First-principles data

We ran r²SCAN+DMFT at 600 K with a fixed double counting, paramagnetic, from the conductivity under 0.5 eV on Fe3InSn2 in P6/mmm and found that its plasma energy of the conductivity under 0.5 eV by DMFT is 3.48 eV.